Computed values

crystal	symmetry	case	lab value	method	remark	result
rhombohedral NbNOF₆	R3	-	-	BSE on r2SCAN	-	linear dichroism of the O K edge 15.69 Mb; depth of the O K edge's first peak under the conduction band by the Bethe-Salpeter equation 8.4 eV
trigonal (SF₃)(BF₄)	P3₁	(112̄1) surface	-	r2SCAN+rVV10	perhaps lowered by a distortion	surface energy 0.19 J/m2
Cs3K7Zn4Sn4Te17	R3m	-	-	HSE06 hybrid DFT	-	theoretical band gap 1.36 eV
orthorhombic SrLaGa₃O₇	Cmm2	-	-	r2SCAN meta-GGA	-	volume 14.4 Å³/atom
cubic ScTi₃C₄	Pm3̄m	-	-	r2SCAN meta-GGA	-	net magnetic moment 0.00 μB/atom
monoclinic Al₂SiO₅	C2/c	temperature: 300	Al2SiO5 (sillimanite, Pnma): thermal conductivity 9.11 W/(m K) (298 K)	HSE06 hybrid DFT	-	lattice thermal conductivity along c at 300 K by the Boltzmann equation in HSE06 54.13 W/(m K)
Ni3H2Se	I4/mmm	-	-	r2SCAN meta-GGA	-	logarithmic mean energy of the phonons that couple in r2SCAN 22.8 meV; London penetration depth without defects in r2SCAN 67 nm; coherence length without defects in r2SCAN 584 nm; product of λ and the phonons' mean square energy in r2SCAN 828 meV²
tetragonal BiZnAlS₄	P4/nnc	-	-	r2SCAN+rVV10	-	shear modulus 27 GPa; Young's modulus 67 GPa